Simulation summary

| Compound | Case | Theory | Remark | Molecular adsorption energy (negative if bound) [eV] |
|---|---|---|---|---|
| SiOCH, modeled as methylated amorphous SiO2 with 2.8 Si-CH3 and 1.4 OH per nm² | H2 adsorbed on a full inhibitor layer of bis(dimethylamino)dimethylsilane (bound by SiMe2(NMe2)2 + H* → SiC4H12N* + C2H7N; 0.7 per nm²), 1.45 nm² supercell | rev-vdW-DF2//r2SCAN+rVV10 | r2SCAN+rVV10 missed its lab check on layers' densities and losses; one patch of a glass that a learned potential made; the slab may have a lower form | -0.06 |